Computed values

Q: What does DFT (PBEsol) give for wurtzite-type AlN with zinc substituted on 8.33% and titanium on 8.33% of the cation sites ((0001) thin film, in-plane biaxial strain +1%, one Al₄₀Zn₄Ti₄N₄₈ quasirandom supercell, homogeneous ferroelectric switching along the path through the planar h-BN-like configuration) (remark: not checked against measurements)?
A: The switching barrier is 251.4 meV per formula unit, the energy of the reversed state relative to the start, with the dopants left in place is 2.7 meV per formula unit and the spontaneous polarization (half the charge switched along c) is 124.2 μC/cm².

Task: estimate the HSE06//r²SCAN+rVV10 result for the reaction H(g) → H(surface) on initially clean GaN(10-10) after adsorption of 6.1 H atoms per nm² (periodic surface cell, 0.99 nm² in area) (remark: not checked against measurements).
Answer: mean reaction energy (from zero up to this coverage) -3.23 eV

Task: estimate the r²SCAN+rVV10 result for the band of the Si-O stretch of OH bonded to Ru and Si (one mode per cell) at the reacting site after the step O-Ru(C5H5)(CO)2* + H2O → O-Ru(OH)(CO)2* + CpH (earlier: RuCpEt(CO)2 binds at O-H and loses Et as C2H6) on Q³ α-cristobalite SiO₂(101) surface (4.9 SiOH nm⁻²) (computational cell 1.6 nm² in area) (remark: the product may have lower forms).
Answer: mean length of the stretching bonds 1.675 Å and Cartesian force constant between the bond's two atoms (along the bond) 18.6 eV/Å²

Task: estimate the r²SCAN+rVV10 result for a single Ni atom adsorbed at a close-packed step of W(110) (remark: the slab's magnetism may be an artefact).
Answer: energy at the step's foot relative to the terrace -0.434 eV

Task: estimate the HSE06 hybrid DFT result for a F–vacancy defect pair (Fᵢ–V(In)) in cubic In₂O₃ (In site type: 6 × O at mean 2.19 Å, spin polarization 2 μB at q = 0 and 1 μB at q = -1) (remark: the same atoms are lower as another defect; one charge is never the lowest (negative U)).
Answer: transition level above valence band (0/-1) 2.04 eV and transition level below conduction band (0/-1) 0.56 eV

Q: What does DD-PBE0 on HSE06 geometries give for a Ca–Be defect pair (Ca(Al)–Be(Al)) in AlN (spin-1/2 center with charge -1 and roughly C1 symmetry)?
A: The net spin on all the Al atoms is 0.01 electrons, the net spin on all the Be atoms is -0.01 electrons, the net spin on all the Ca atoms is 0.05 electrons and the net spin on all the N atoms is 0.95 electrons.

Q: What does r2SCAN meta-GGA give for polar orthorhombic (Pca21) ZrO2 with N on 3.12% of the anion sites and compensating vacancies on 1.56% of the O sites ((001) film at 0% biaxial strain, Zr32O61N2 cell, uniform polarization reversal with the polar and spacer layers swapping roles) (remark: the same calculation in r2SCAN+rVV10 missed its lab check; real films switch at far lower fields)?
A: The intrinsic coercive field from the path's steepest slope (forward) is 8.6 MV/cm and the intrinsic coercive field from the path's steepest slope (backward) is 4.6 MV/cm.

Task: estimate the RPBE//rev-vdW-DF2 result for ring-opening reaction of cyclo[C(CH₃)(NCH₃)N(CH₃)SiH]* to adsorbed SiHC(CH₃)(NCH₃)₂ over Ni(111) (remark: only an estimate, as no saddle converged; further bonds break past the saddle).
Answer: activation barrier from the adsorbed reactant 1.75 eV

Task: estimate the DD-PBE0 on HSE06 geometries result for a P–P defect pair (P(Si)–P(Si)) in zircon-type HfSiO₄ (charge +1, spin 1/2, about C1 symmetry, nucleus: O with 1 P at 1.60 Å and 2 Hf at 2.23 to 2.29 Å, 1.6 Å from the atom with the most spin) (remark: this charge is never the stable one).
Answer: isotropic ¹⁷O hyperfine coupling a -20.6 MHz, axial ¹⁷O hyperfine coupling b (A∥ = a + 2b) -4.61 MHz, quadrupole coupling eQVzz/h of ¹⁷O -5.94 MHz and net spin on the atom (in its Voronoi cell) 0.028 electrons

Task: estimate the r²SCAN+rVV10 result for a free-standing (010) film of 6 cation layers cut from polar orthorhombic (Pca21) HfO2 (polar axis c, 2×1 cell, bare, doped with 1 La for Hf and 1 interstitial H per 53 Å² cell, dopants in the second cation layer at the face with the higher vacuum level before doping) (remark: not checked against measurements; the k-mesh can miss a band edge).
Answer: ionisation energy (face with the higher vacuum level before doping) 8.11 eV, ionisation energy (face with the lower vacuum level before doping) 8.11 eV, electron affinity (face with the higher vacuum level before doping) 3.77 eV, electron affinity (face with the lower vacuum level before doping) 3.77 eV and computed band gap (counting any surface states) 4.34 eV

Task: estimate the rev-vdW-DF2 result for the reaction Ir(acac)* + O* → Ir(CH3C(O)CHC(CH2)O)* + OH* on Ir(100) (acac: acetylacetonate) (remark: this method puts whole depositions too far uphill).
Answer: reaction energy (each species adsorbed separately) -0.52 eV

Task: estimate the ωB97M-V/C-PCM//B3LYP-D4 result for the aqueous cleavage of the Si-O bond of Si(OH)2-O in the ring Si(OH)2O(SiH2O)2 (a cluster model of strained SiO2) by two HF (3 further explicit waters, etchant at 1 mol/L, its parts already together, associative path) (remark: this method missed its lab check).
Answer: Gibbs energy of the reactant complex relative to the separated reactants (25 °C) 35.9 kJ/mol, Gibbs energy of the first transition state relative to the separated reactants (Si-F forms, 25 °C) 65.6 kJ/mol, Gibbs energy of the intermediate relative to the separated reactants (adduct, 25 °C) 54.1 kJ/mol, Gibbs energy of the second transition state relative to the separated reactants (Si-O breaks and 3 H transfers, 25 °C) 60.0 kJ/mol and Gibbs energy of the product complex relative to the separated reactants (25 °C) 1.8 kJ/mol

Q: What does DFT (PBEsol) give for the band of the O-H stretch of OH bonded to two La (one mode per cell) at the reacting site after the step O-H* + MoO2Cl2 → O-MoO2Cl* + HCl on hydroxylated hexagonal La2O3(0001), with 10.0 OH per nm² (1.2 nm² cell) (remark: such values missed their lab check in r2SCAN+rVV10; one of several forms of this termination; the product may have lower forms)?
A: The harmonic wavenumber is 3711 cm-1.

Q: What does rev-vdW-DF2 give for the reaction Al(C2H5)(acac)* → Al(C2H5)* + acac* on Al/Cu-terminated η2-CuAl(001) (axes b < c < a) (acac: acetylacetonate) (remark: this method missed its lab check)?
A: The activation barrier from the adsorbed reactant is 1.78 eV.

Task: estimate the transition-state theory on RPBE//r²SCAN+rVV10 result for the reaction N-Ti(C5H5)(NMe2)2* + NH3 → N-Ti(C5H5)(NH2)(NMe2)* + HNMe2 (co-reactant's ligand exchange; following N-H* + TiCp(NMe2)3 → N-Ti(C5H5)(NMe2)2* + HNMe2; the grafted Ti is bonded to one N of the surface) on TiN(111) terminated by a full NH layer at the next N lattice sites (slab model with a 0.93 nm² lateral cell) (remark: r2SCAN+rVV10 missed its lab check on barriers; a higher saddle may lie on the way).
Answer: log10 of the rate of crossing the barrier in s⁻¹ (from the gas at 1 Torr, per free site, 100 °C) -12.0, log10 of the rate of crossing the barrier in s⁻¹ (from the gas at 1 Torr, per free site, 200 °C) -9.0, log10 of the rate of crossing the barrier in s⁻¹ (from the gas at 1 Torr, per free site, 300 °C) -6.9, log10 of the rate of crossing the barrier in s⁻¹ (from the gas at 1 Torr, per free site, 400 °C) -5.5, log10 of the rate constant of crossing the barrier in s⁻¹ (from the adsorbed state, 100 °C) -6.5 and log10 of the rate constant of crossing the barrier in s⁻¹ (from the adsorbed state, 200 °C) -2.8

Task: estimate the HSE06 hybrid DFT result for interstitial O near the interface of Al2O3 on cation-terminated In0.5Ga0.5As(001) (0.7 Å into the In0.5Ga0.5As from interface 2, the lower cation-terminated (001) face of In0.5Ga0.5As against Al2O3, bonded to 1 Al + 1 Ga + 1 In at charge 0, bonded to 1 Al + 1 Ga at charge -2, Fermi level at the VBM of In0.5Ga0.5As, against O2 molecules) (remark: one site in one model; the defect moves or rebonds away from this site; not converged with the cell's size; not checked against measurements).
Answer: formation energy (charge -2) 0.25 eV